MS0 predicts that Cu2Ge in Fm-3m has a volume of 14.4 A^3/atom.

GFN1-xTB (tight binding) gives SnSi2Ge2 in Cm a volume of 24.6 A^3/atom.

DFT-LDA predicts that Co2TaTiGe2 in P4mm has a volume of 13.4 A^3/atom.

r2SCAN+rVV10 predicts that Bi2As2STe5 in R3m has a volume of 29.8 A^3/atom.

DFT-LDA predicts that ZnCa3O4 in Cmmm has a volume of 12.1 A^3/atom.

HSE gives FrRbTiCl6 in F-43m a volume of 31.8 A^3/atom.

DFT-LDA predicts that SrMg5P4 in P-3m1 has a volume of 20.3 A^3/atom.

HSE gives AlIn4P4Sb in Imm2 (-0.75% axial strain in the [010] direction) a volume of 26.1 A^3/atom.